DFT results

Nb4Se3S5, sheet by GFN1-xTB (tight binding) (remark: doubtful: the cell and its end members may not have kept one structure) -> mixing energy relative to isostructural NbS₂ and NbSe₂ sheets -10.73 meV atom⁻¹